1. low cristobalite (silica), Pt atom occupying a Si lattice site, 1/8 substitution: rVV10 (remark: doubtful: it includes the strain energy of another functional's geometry) substitution energy E_sub 9.3 eV
2. triclinic Sn2SiGe3 (#1), Sb atom occupying a Ge lattice site (site 3 of 6), 1/12 substitution: GGA-PBEsol (remark: doubtful) substitution energy E_sub 0.4 eV
3. SrMnF6 (R-3m), S substituting for F, 1 in 24: r²SCAN (remark: doubtful: the run may have ended in a false, metastable or unconverged electronic or spin state) substitution energy E_sub 5.3 eV
4. Sc5Sn3 (P63/mcm), Ga substituting for Sn, 1 in 12: HSE (remark: doubtful: it includes the strain energy of another functional's geometry) substitution energy E_sub 0.3 eV